Computed values

the gas-phase dissociation AlHCl → AlCl + H was studied in r2SCAN-D4//ωB97X-D3(BJ) (remark: not checked against measurements), where its energy required to break the bond at T = 0 K equals 1.75 eV.

The reaction SiH3(NSi2H6) → SiH3* + NSi2H6* (opening one of the surface's Si-Si bonds) on Si(100)-(2×1), with one H on each dimer atom (1.18 nm² cell, gas at 10 Pa) was studied in transition-state theory on r2SCAN+rVV10 (remark: this method missed its lab check on sticking probabilities; the product can fall back, so it assumes a further step that takes 1 s; with estimated vibrations), where its log₁₀ of the net reaction rate per surface site (s⁻¹) at 150 °C, side reactions ignored equals -20.0, its log₁₀ of the net reaction rate per surface site (s⁻¹) at 250 °C, side reactions ignored equals -16.6, its log₁₀ of the net reaction rate per surface site (s⁻¹) at 350 °C, side reactions ignored equals -14.7 and its log₁₀ of the net reaction rate per surface site (s⁻¹) at 450 °C, side reactions ignored equals -14.6.

Within r2SCAN-D4//ωB97X-D3(BJ), the H⁻ + HOPHO2⁺ (rearranged) ion-pair channel of gas-phase H3PO3 under electron impact (parent molecule: phosphonic acid) (remark: not checked against measurements) is found to have a thermochemical onset at 0 K of 11.20 eV.

The substitutional Si-S pair (both on Cu sites) in Cu (space group Fm-3m, No. 225) (108-site supercell, 3.79 Å apart, on lattice sites 3.57 Å apart, sharing 4 host neighbours) was studied in DFT (r2SCAN), where its closest S-Cu contact equals 2.45 Å and its distance of the sulfur atom from its nominal lattice position equals 0.20 Å.